| Crystal | Space group | Theory | Result |
|---|---|---|---|
| monoclinic Li3WO4(OH) | Cc | r2SCAN | theoretical density 5.29 g cm⁻³; energy relative to competing phases 29 meV atom⁻¹; cohesion energy 5.10 eV atom⁻¹ |
| HfMoFe5Al3 | C2/m | r2SCAN | magnetization M 0.00 Bohr magnetons per atom |
| Mg2O(SO4) | I41/amd | r²SCAN+U+rVV10 | magnetization M 0.00 Bohr magnetons per atom |
| tetragonal Rh2Al2Bi | I4/mmm | r²SCAN+rVV10 | magnetization M 0.00 Bohr magnetons per atom |
| monoclinic LiMgSc5V2N8 | P2/m | r2SCAN | incompressibility 193 GPa |
| tetragonal Cu3Mn3O8 | P4_32_12 | r²SCAN+rVV10 | theoretical density 5.78 g cm⁻³; cohesion energy 4.83 eV atom⁻¹ |
| monoclinic MgGaAt5 | C2/m | r²SCAN+rVV10 | theoretical density 7.06 g cm⁻³; energy relative to competing phases 83 meV atom⁻¹ |
| monoclinic SrSnO | C2/m | r2SCAN | volume per atom 23.7 Å³ per atom |